CsCl-type RhAl(110) / CsCl-type IrAl(110) junction, bottom-up layer order, up to 0.3% applied strain, close-packed rows parallel by DFT (r2SCAN) (remark: an idealized interface) => net Bader charge per area of the lower RhAl 1.4 e/nm², net Bader charge per area of the upper IrAl -1.4 e/nm²